Calculated properties

Compound; Space group; lab value; Functional; Result
Rb2PbO2; P-1; -; r²SCAN+rVV10; "density 5.57 g/cm3; E_compound − E_competing phases -13 meV/atom; cohesive energy 3.48 eV atom⁻¹"
TaNb4B4; I4/m; -; r2SCAN; "density 8.26 g/cm3; cohesive energy 7.03 eV atom⁻¹; Fermi-level density of states 0.446 per eV per atom"
Ca3Al8RhO16; Cm; -; r2SCAN; "density 4.03 g/cm3; E_compound − E_competing phases 85 meV/atom; cohesive energy 6.12 eV atom⁻¹"
ZrTiAl; P63/mmc; -; r2SCAN; "density 4.95 g/cm3; E_compound − E_competing phases 34 meV/atom; Fermi-level density of states 0.93 per eV per atom"
CsAgZrTe3; Cmcm; -; r²SCAN+rVV10; "density 5.98 g/cm3; E_compound − E_competing phases 29 meV/atom; cohesive energy 3.85 eV atom⁻¹"
ScPtAl5; P4/mmm; -; r2SCAN; "density 5.18 g/cm3; E_compound − E_competing phases 37 meV/atom; cohesive energy 4.63 eV atom⁻¹; Fermi-level density of states 0.29 per eV per atom"
PdSbTe; P213; -; r2SCAN; "density 8.18 g/cm3; E_compound − E_competing phases -34 meV/atom; cohesive energy 3.35 eV atom⁻¹; Fermi-level density of states 0.44 per eV per atom"
HfNb3C4; Pm-3m; -; LDA; "density 9.46 g/cm3; E_compound − E_competing phases 12 meV/atom; Fermi-level density of states 0.32 per eV per atom"
tetragonal hafnium(II) hydride; -; density 11.4 g/cm³ (tetragonal, 298 K); r2SCAN; "density 11.59 g/cm3; cohesive energy 4.21 eV atom⁻¹; Fermi-level density of states 0.156 per eV per atom"
CuIn3Sb2Te2; P-4m2; -; r2SCAN; "density 5.74 g/cm3; E_compound − E_competing phases 11 meV/atom; cohesive energy 2.89 eV atom⁻¹"
Ba2SiSe4; P21/m; density 4.9 g/cm³ (monoclinic, calculated from X-ray cell); r²SCAN+rVV10; "density 4.89 g/cm3; E_compound − E_competing phases -83 meV/atom; cohesive energy 4.59 eV atom⁻¹"
NbNiB3; Cmcm; -; PBEsol; "density 7.02 g/cm3; E_compound − E_competing phases 25 meV/atom; Fermi-level density of states 0.56 per eV per atom"